DFT results

BaSrHf2O6 (space group P4/mmm), +2% biaxial strain in the (100) plane, other dimensions held; GGA-PBEsol; average nearest-neighbor distance 2.250 Å; distance from hafnium to the closest atom in its first coordination shell 2.063 Å; d_max from Hf to its first coordination shell 2.135 Å
Ba2ZrTiO6 (space group P4/mmm), +1.2% shear strain between [100] and [001]; GGA-PBEsol; average nearest-neighbor distance 2.168 Å; distance from oxygen to the closest atom in its first coordination shell 1.937 Å; d_max from O to its first coordination shell 2.128 Å
tantalum vanadium carbide Ta₂VC₃ (space group C2/c), shear strain of +3.38% between the [100] and [010] directions; r²SCAN; average nearest-neighbor distance 2.140 Å; distance from vanadium to the closest atom in its first coordination shell 2.099 Å; d_max from V to its first coordination shell 2.315 Å
Co₂NiAs₂Cl₂ (space group Cm), shear strain of +0.75% between the [010] and [001] directions; GGA-PBEsol; average nearest-neighbor distance 2.208 Å; distance from arsenic to the closest atom in its first coordination shell 2.166 Å; d_max from As to its first coordination shell 2.456 Å
BaPbTi2O6 (space group P4/mmm), on the lattice of SrPbTi2O6; GGA-PBEsol; average nearest-neighbor distance 2.117 Å; mean distance between the barium site and the 12 closest atoms 2.771 Å
gallium tantalate (GaTaO₄) (space group I4₁/amd), fixed AlTaO₄ cell; GGA-PBEsol; average nearest-neighbor distance 1.814 Å; mean distance between the gallium site and the 4 closest atoms 1.776 Å
V2W3 (space group C2/m), +3.6% uniaxial strain along [001], other dimensions held; GGA-PBEsol; average nearest-neighbor distance 2.619 Å; distance from vanadium to the closest atom in its first coordination shell 2.606 Å; d_max from V to its first coordination shell 3.125 Å
Ir-Ag-Cu compound Ir₃Ag₂Cu (space group P3m1), fixed Co₃Ag₂Cu cell; GGA-PBE; average nearest-neighbor distance 2.609 Å; mean distance between the iridium site and the 12 closest atoms 2.681 Å
lanthanum scandium tantalum oxide La₂ScTaO₇ (space group Cmmm), fixed La₂LuTaO₇ cell; GGA-PBE; average nearest-neighbor distance 2.160 Å; mean distance between the scandium site and the 8 closest atoms 2.491 Å
barium calcium vanadium oxide BaCaV₂O₆ (space group P-6m2), fixed BaCaMn₂O₆ cell; GGA-PBE; average nearest-neighbor distance 2.111 Å; mean distance between the vanadium site and the 6 closest atoms 1.943 Å
HfSiC₂ (space group P6₃mc), fixed TiSiC₂ cell; GGA-PBEsol; average nearest-neighbor distance 1.877 Å; mean distance between the hafnium site and the 4 closest atoms 2.042 Å
cotunnite-type CaH2 (space group Pnma), -2.4% biaxial strain in the (010) plane, other dimensions held; GGA-PBE; average nearest-neighbor distance 2.254 Å; distance from calcium to the closest atom in its first coordination shell 2.208 Å; d_max from Ca to its first coordination shell 2.582 Å
Al2CTe (space group R3m), +3% shear strain between [1-100] and [0001]; GGA-PBEsol; average nearest-neighbor distance 2.141 Å; distance from aluminum to the closest atom in its first coordination shell 1.934 Å; d_max from Al to its first coordination shell 2.112 Å
tin(II) sulfide (SnS), sheet, in-plane εxx = εyy = +1.5%; GGA-PBEsol; average nearest-neighbor distance 2.555 Å; height difference Δz between the highest and lowest atoms 2.783 Å; distance from sulfur to the closest atom in its first coordination shell 2.555 Å; d_max from S to its first coordination shell 3.100 Å
Fe-Pt-Ni compound Fe₄Pt₅Ni₇ (space group P-4m2), shear strain of +1.5% between the [100] and [001] directions; GGA-PBEsol; average nearest-neighbor distance 2.547 Å; distance from nickel to the closest atom in its first coordination shell 2.538 Å; d_max from Ni to its first coordination shell 2.696 Å
ordered Sn₀.₅Ge₀.₅O (space group P4/nmm), +1.5% equibiaxial strain in (001), other strain components zero; rev-vdW-DF2; average nearest-neighbor distance 2.180 Å; distance from oxygen to the closest atom in its first coordination shell 2.127 Å; d_max from O to its first coordination shell 2.234 Å